Computed values

With HISS, we obtain for H interstitial in an amorphous In-Zn mixed oxide (In:Zn = 2:1 by moles of metal) (N = 168 atoms, sample 8, EF − E_CBM = 0, with respect to ½H2) (remark: a learned potential made the glass; the activation energy is too high, to judge by measurements; the highest saddle's energy is only estimated; corrected for the glass's own relaxation) a lowest formation energy plus long-range migration barrier (charge +1) of 0.12 eV.

With DFT-HSE06, we obtain for H_i in low-density a-InGaZnO4 (ρ = 4.75 g/cm³) (N = 168 atoms, sample 7, EF − E_CBM = 0, with respect to ½H2) (remark: a learned potential made the glass; the activation energy is too high, to judge by measurements) a lowest formation energy plus long-range migration barrier (charge +1) of 0.65 eV.

Calculations on H interstitial in amorphous In-Ga-Zn-O (In:Ga:Zn = 1:3:6) (N = 154 atoms, sample 1, EF − E_CBM = 0, with respect to ½H2) with DD-PBE0 (remark: a learned potential made the glass; the activation energy is too high, to judge by measurements) yield a lowest formation energy plus long-range migration barrier (charge +1) of 0.92 eV.

Calculations on H interstitial in an amorphous Ga-Zn mixed oxide (Ga:Zn = 2:1 by moles of metal) (N = 168 atoms, sample 2, EF − E_CBM = 0, with respect to ½H2) with DFT-r2SCAN (remark: a learned potential made the glass; the activation energy is too high, to judge by measurements) yield a lowest formation energy plus long-range migration barrier (charge +1) of 0.43 eV.